First-principles data

Within mBJ, LaYSc2O6 (space group P-3m1) is found to have a direction-averaged hole mass mh (harmonic mean) of 2.078 m₀.
SbTaBr8 (space group P2/m) was studied in PBE+D3(BJ), where its d_avg (Br site to first-shell neighbours) equals 2.564 Å.
TaSbS5 (space group I4mm) was studied in MS2, where its DOS near EF (about ±0.2 eV) equals 0.426 states/eV per atom.
SiSn (space group Pmma) ((001) biaxial strain, ε = -1.6%) was studied in PBE0, where its computed Eg equals 0.00 eV.
Within PBEsol, In2Pd3Ge (space group R-3m) is found to have a DOS near EF (about ±0.2 eV) of 0.454 states/eV per atom.
Within PBEsol, NaAuC2N2 (space group R-3) (remark: doubtful) is found to have a direction-averaged hole mass mh (harmonic mean) of 0.322 m₀.
Mg2Zn2STe3 (space group Pm) (+1.6% biaxial strain in the (001) plane, other dimensions held) was studied in HSE06@PBE, where its computed min. direct gap equals 1.352 eV.
LaYScAlO6 (space group R3) (+2.4% biaxial strain in the (10-10) plane) was studied in r²SCAN, where its total energy per atom referenced to zero strain equals 12.17 meV/atom and its average in-plane stress (σxx + σyy)/2 (tensile > 0) equals 6.877 GPa.